DFT results

| crystal | space group | functional | density of states within about 0.4 eV of the Fermi level [states/eV per atom] | spin polarisation near the Fermi level [%] | highest zone-centre vibration of the computed cell [cm⁻¹] | largest spin moment on one atom [μB] |
|---|---|---|---|---|---|---|
| Co2LaSb2 | Fmmm | DFT-PBEsol | 0.694 | -26.00 | 254.9 | 0.832 |